Calculated properties

Formula & Space group & Theory & Result \\
\hline
Rb2NaYBr6 & P21/c & r²SCAN+rVV10 & mean Rb Bader volume 29.1 Å3; mean Na Bader volume 9.3 Å3; mean Y Bader volume 14.6 Å3; mean Br Bader volume 42.1 Å3 \\
PbMnNpO$_5$ (lead manganese neptunium oxide) & P$\bar{1}$ & r²SCAN+U & mean Pb Bader volume 24.0 Å3; mean Mn Bader volume 12.2 Å3; mean Np Bader volume 14.1 Å3; mean O Bader volume 15.1 Å3 \\
YPt6Cu & P4/mmm & r2SCAN & mean Y Bader volume 11.9 Å3; mean Pt Bader volume 17.4 Å3; mean Cu Bader volume 10.2 Å3 \\
BaPb2(CO3)2F2 & R-3m & r²SCAN+rVV10 & mean Ba Bader volume 23.2 Å3; mean Pb Bader volume 20.0 Å3; mean C Bader volume 2.9 Å3; mean O Bader volume 13.1 Å3; mean F Bader volume 14.8 Å3 \\